Calculated properties

[detailed balance with unit sticking on RPBE//rev-vdW-DF2] adsorbed Mo(C6H6)(CO)3 on Mo(110) (remark: the same calculation in rev-vdW-DF2 missed its lab check on binding energies): log10 of the desorption rate constant in s⁻¹ (200 °C) = -8.2, log10 of the desorption rate constant in s⁻¹ (300 °C) = -3.2, log10 of the desorption rate constant in s⁻¹ (400 °C) = 0.3
[detailed balance with unit sticking on optB88-vdW//rev-vdW-DF2] surface-bound MoO2Br on silicon-terminated Mo3Si(110) (remark: the same calculation in rev-vdW-DF2 missed its lab check on binding energies): log10 of the desorption rate constant in s⁻¹ (200 °C) = -26.5, log10 of the desorption rate constant in s⁻¹ (300 °C) = -18.6, log10 of the desorption rate constant in s⁻¹ (400 °C) = -13.1
[detailed balance with unit sticking on rev-vdW-DF2] TaI3 adsorbed on N-terminated ε-TaN(10-11) (remark: this method missed its lab check on binding energies; some starts fell apart, so it may be short-lived): log10 of the desorption rate constant in s⁻¹ (200 °C) = -52.1, log10 of the desorption rate constant in s⁻¹ (300 °C) = -39.7, log10 of the desorption rate constant in s⁻¹ (400 °C) = -31.0
[detailed balance with unit sticking on rev-vdW-DF2] HCHO adsorbed on Si-terminated HfSi(210) (axes b < c < a) (remark: this method missed its lab check on binding energies): log10 of the desorption rate constant in s⁻¹ (200 °C) = -2.4, log10 of the desorption rate constant in s⁻¹ (300 °C) = 1.0, log10 of the desorption rate constant in s⁻¹ (400 °C) = 3.3
[detailed balance with unit sticking on r2SCAN+rVV10//rev-vdW-DF2] CH3 adsorbed on Si-terminated Mo5Si3(110) (remark: the same calculation in rev-vdW-DF2 missed its lab check on binding energies): log10 of the desorption rate constant in s⁻¹ (200 °C) = -6.2, log10 of the desorption rate constant in s⁻¹ (300 °C) = -2.2, log10 of the desorption rate constant in s⁻¹ (400 °C) = 0.6
[detailed balance with unit sticking on RPBE//rev-vdW-DF2] CH3I adsorbed on Si/Ti-terminated Ti5Si3(0001) (remark: the same calculation in rev-vdW-DF2 missed its lab check on binding energies; its magnetic state may differ from rev-vdW-DF2's; the program warned about an electronic state; some starts fell apart, so it may be short-lived): log10 of the desorption rate constant in s⁻¹ (200 °C) = 10.1, log10 of the desorption rate constant in s⁻¹ (300 °C) = 10.8, log10 of the desorption rate constant in s⁻¹ (400 °C) = 11.4
[detailed balance with unit sticking on r2SCAN+rVV10//rev-vdW-DF2] cyclo[CH(SiCl3)CHCHCHCH] adsorbed on Si-terminated C54-TiSi2(111) (remark: the same calculation in rev-vdW-DF2 missed its lab check on binding energies): log10 of the desorption rate constant in s⁻¹ (200 °C) = 11.1, log10 of the desorption rate constant in s⁻¹ (300 °C) = 12.4, log10 of the desorption rate constant in s⁻¹ (400 °C) = 13.4
[detailed balance with unit sticking on optB88-vdW//rev-vdW-DF2] adsorbed NO on Ni(111) (remark: the same calculation in rev-vdW-DF2 missed its lab check on binding energies): log10 of the desorption rate constant in s⁻¹ (200 °C) = -10.2, log10 of the desorption rate constant in s⁻¹ (300 °C) = -5.6, log10 of the desorption rate constant in s⁻¹ (400 °C) = -2.3
[detailed balance with unit sticking on rev-vdW-DF2] CH3CCC(CH3)O adsorption on Ru/Si-terminated CsCl-type RuSi(110) (remark: this method missed its lab check on binding energies): log10 of the desorption rate constant in s⁻¹ (200 °C) = -6.6, log10 of the desorption rate constant in s⁻¹ (300 °C) = -1.9, log10 of the desorption rate constant in s⁻¹ (400 °C) = 1.4
[detailed balance with unit sticking on rev-vdW-DF2] HCN adsorbed on Ni/Si-terminated NiSi(111) (remark: this method missed its lab check on binding energies): log10 of the desorption rate constant in s⁻¹ (200 °C) = -4.6, log10 of the desorption rate constant in s⁻¹ (300 °C) = -0.8, log10 of the desorption rate constant in s⁻¹ (400 °C) = 1.9
[detailed balance with unit sticking on r2SCAN+rVV10//rev-vdW-DF2] adsorbed SiH4 on Ru(10-11) (remark: the same calculation in rev-vdW-DF2 missed its lab check on binding energies; some starts fell apart, so it may be short-lived): log10 of the desorption rate constant in s⁻¹ (200 °C) = -12.8, log10 of the desorption rate constant in s⁻¹ (300 °C) = -8.1, log10 of the desorption rate constant in s⁻¹ (400 °C) = -4.8
[detailed balance with unit sticking on optB88-vdW//rev-vdW-DF2] surface-bound CH3NCH2 on aluminum-terminated Al3Ta(110) (remark: the same calculation in rev-vdW-DF2 missed its lab check on binding energies): log10 of the desorption rate constant in s⁻¹ (200 °C) = 1.6, log10 of the desorption rate constant in s⁻¹ (300 °C) = 4.4, log10 of the desorption rate constant in s⁻¹ (400 °C) = 6.4
[detailed balance with unit sticking on optB88-vdW//rev-vdW-DF2] CH2CCH2* on the Mo/N-terminated β-Mo2N(001) surface (remark: the same calculation in rev-vdW-DF2 missed its lab check on binding energies): log10 of the desorption rate constant in s⁻¹ (200 °C) = -12.4, log10 of the desorption rate constant in s⁻¹ (300 °C) = -7.1, log10 of the desorption rate constant in s⁻¹ (400 °C) = -3.4
[detailed balance with unit sticking on rev-vdW-DF2] surface-bound CH3CH(CH3)CH3 on aluminum-terminated Al3Ti(110) (remark: this method missed its lab check on binding energies): log10 of the desorption rate constant in s⁻¹ (200 °C) = 12.0, log10 of the desorption rate constant in s⁻¹ (300 °C) = 12.5, log10 of the desorption rate constant in s⁻¹ (400 °C) = 12.7
[detailed balance with unit sticking on r2SCAN+rVV10//rev-vdW-DF2] adsorbed BHF2 on W(110) (remark: the same calculation in rev-vdW-DF2 missed its lab check on binding energies): log10 of the desorption rate constant in s⁻¹ (200 °C) = 0.5, log10 of the desorption rate constant in s⁻¹ (300 °C) = 3.3, log10 of the desorption rate constant in s⁻¹ (400 °C) = 5.3
[detailed balance with unit sticking on rev-vdW-DF2] tmeda adsorbed on Si-terminated CoSi2(111), tmeda: tetramethylethylenediamine (remark: this method missed its lab check on binding energies): log10 of the desorption rate constant in s⁻¹ (200 °C) = 2.9, log10 of the desorption rate constant in s⁻¹ (300 °C) = 5.7, log10 of the desorption rate constant in s⁻¹ (400 °C) = 7.6
[detailed balance with unit sticking on rev-vdW-DF2] Al/Ni-terminated NiAl(110) with adsorbed AlHCl2 (remark: this method missed its lab check on binding energies): log10 of the desorption rate constant in s⁻¹ (200 °C) = -3.0, log10 of the desorption rate constant in s⁻¹ (300 °C) = 0.4, log10 of the desorption rate constant in s⁻¹ (400 °C) = 2.8
[detailed balance with unit sticking on optB88-vdW//rev-vdW-DF2] surface-bound SiCl3N(CH3)2 on silicon-terminated TaSi2(10-12) (remark: the same calculation in rev-vdW-DF2 missed its lab check on binding energies): log10 of the desorption rate constant in s⁻¹ (200 °C) = 9.4, log10 of the desorption rate constant in s⁻¹ (300 °C) = 10.8, log10 of the desorption rate constant in s⁻¹ (400 °C) = 11.8
[detailed balance with unit sticking on RPBE//rev-vdW-DF2] AlCl3 adsorbed on Al/Sc-terminated Al3Sc(111) (remark: the same calculation in rev-vdW-DF2 missed its lab check on binding energies): log10 of the desorption rate constant in s⁻¹ (200 °C) = 7.0, log10 of the desorption rate constant in s⁻¹ (300 °C) = 8.4, log10 of the desorption rate constant in s⁻¹ (400 °C) = 9.5
[detailed balance with unit sticking on r2SCAN+rVV10//rev-vdW-DF2] Si-terminated hexagonal MoSi2(10-11) with adsorbed NO (remark: the same calculation in rev-vdW-DF2 missed its lab check on binding energies; some starts fell apart, so it may be short-lived): log10 of the desorption rate constant in s⁻¹ (200 °C) = -10.1, log10 of the desorption rate constant in s⁻¹ (300 °C) = -5.3, log10 of the desorption rate constant in s⁻¹ (400 °C) = -2.0
[detailed balance with unit sticking on RPBE//rev-vdW-DF2] surface-bound I2 on silicon-terminated NbSi2(10-12) (remark: the same calculation in rev-vdW-DF2 missed its lab check on binding energies; some starts fell apart, so it may be short-lived): log10 of the desorption rate constant in s⁻¹ (200 °C) = 12.8, log10 of the desorption rate constant in s⁻¹ (300 °C) = 13.2, log10 of the desorption rate constant in s⁻¹ (400 °C) = 13.4
[detailed balance with unit sticking on r2SCAN+rVV10//rev-vdW-DF2] Cu(111) with adsorbed cyclo-C(O)CH2CHCHCHCHCHCH (remark: the same calculation in rev-vdW-DF2 missed its lab check on binding energies): log10 of the desorption rate constant in s⁻¹ (200 °C) = -1.7, log10 of the desorption rate constant in s⁻¹ (300 °C) = 1.8, log10 of the desorption rate constant in s⁻¹ (400 °C) = 4.2
[detailed balance with unit sticking on RPBE//rev-vdW-DF2] CHCOH adsorbed on Co(0001) (remark: the same calculation in rev-vdW-DF2 missed its lab check on binding energies): log10 of the desorption rate constant in s⁻¹ (200 °C) = -6.5, log10 of the desorption rate constant in s⁻¹ (300 °C) = -2.3, log10 of the desorption rate constant in s⁻¹ (400 °C) = 0.7
[detailed balance with unit sticking on optB88-vdW//rev-vdW-DF2] Ir(111) with adsorbed cyclo-C(CH2CH3)CH2CH2CH2CH (remark: the same calculation in rev-vdW-DF2 missed its lab check on binding energies): log10 of the desorption rate constant in s⁻¹ (200 °C) = 2.9, log10 of the desorption rate constant in s⁻¹ (300 °C) = 5.7, log10 of the desorption rate constant in s⁻¹ (400 °C) = 7.6
[detailed balance with unit sticking on rev-vdW-DF2] Al/Ir-terminated IrAl(110) with adsorbed AlI3 (remark: this method missed its lab check on binding energies): log10 of the desorption rate constant in s⁻¹ (200 °C) = -16.5, log10 of the desorption rate constant in s⁻¹ (300 °C) = -10.7, log10 of the desorption rate constant in s⁻¹ (400 °C) = -6.6
[detailed balance with unit sticking on r2SCAN+rVV10//rev-vdW-DF2] CH3CH2OH adsorbed on Rh(111) (remark: the same calculation in rev-vdW-DF2 missed its lab check on binding energies; the slab's lower magnetic state isn't used): log10 of the desorption rate constant in s⁻¹ (200 °C) = 6.8, log10 of the desorption rate constant in s⁻¹ (300 °C) = 8.4, log10 of the desorption rate constant in s⁻¹ (400 °C) = 9.5
[detailed balance with unit sticking on rev-vdW-DF2] RhF6 adsorbed on Si-terminated MnP-type RhSi(011) (axes b < a < c) (remark: this method missed its lab check on binding energies): log10 of the desorption rate constant in s⁻¹ (200 °C) = -50.5, log10 of the desorption rate constant in s⁻¹ (300 °C) = -39.0, log10 of the desorption rate constant in s⁻¹ (400 °C) = -31.0
[detailed balance with unit sticking on r2SCAN+rVV10//rev-vdW-DF2] SiH3N(C(CH3)(NCH3))(CH3) adsorbed on Si-terminated NiSi2(111) (remark: the same calculation in rev-vdW-DF2 missed its lab check on binding energies): log10 of the desorption rate constant in s⁻¹ (200 °C) = 6.9, log10 of the desorption rate constant in s⁻¹ (300 °C) = 9.0, log10 of the desorption rate constant in s⁻¹ (400 °C) = 10.4
[detailed balance with unit sticking on RPBE//rev-vdW-DF2] SiO adsorbed on Al-terminated RuAl(100) (remark: the same calculation in rev-vdW-DF2 missed its lab check on binding energies): log10 of the desorption rate constant in s⁻¹ (200 °C) = -4.9, log10 of the desorption rate constant in s⁻¹ (300 °C) = -1.1, log10 of the desorption rate constant in s⁻¹ (400 °C) = 1.5
[detailed balance with unit sticking on r2SCAN+rVV10//rev-vdW-DF2] PF3* on the Ni-terminated δ-Ni2Si(100) surface (axes b < a < c) (remark: the same calculation in rev-vdW-DF2 missed its lab check on binding energies): log10 of the desorption rate constant in s⁻¹ (200 °C) = -3.6, log10 of the desorption rate constant in s⁻¹ (300 °C) = -0.2, log10 of the desorption rate constant in s⁻¹ (400 °C) = 2.2
[detailed balance with unit sticking on rev-vdW-DF2] atomic I adsorbed on Al-terminated θ-CuAl2(001) (remark: this method missed its lab check on binding energies): log10 of the desorption rate constant in s⁻¹ (200 °C) = -16.0, log10 of the desorption rate constant in s⁻¹ (300 °C) = -10.8, log10 of the desorption rate constant in s⁻¹ (400 °C) = -7.2
[detailed balance with unit sticking on optB88-vdW//rev-vdW-DF2] SiBr3I adsorbed on Si-terminated ZrSi2(021) (axes c < a < b) (remark: the same calculation in rev-vdW-DF2 missed its lab check on binding energies): log10 of the desorption rate constant in s⁻¹ (200 °C) = 8.4, log10 of the desorption rate constant in s⁻¹ (300 °C) = 9.8, log10 of the desorption rate constant in s⁻¹ (400 °C) = 10.8